Calculated properties

chalcopyrite beryllium silicon nitride was studied in r2SCAN, where its formation energy equals -1.4 eV atom⁻¹. Within r2SCAN+rVV10, TiSn3Sb5 (C2/m, #12) is found to have a formation energy of -0.1 eV atom⁻¹. AlBPN (R3m) was studied in r2SCAN, where its formation energy equals -0.9 eV atom⁻¹. AgCuPtS2 (P-4m2, #115) was studied in r2SCAN+rVV10, where its formation energy equals -0.3 eV atom⁻¹.